Al2ZnAu3 (P4/mmm, tetragonal) by r²SCAN => bulk resistivity × MFP, c direction 16.12 10⁻¹⁶ Ω m²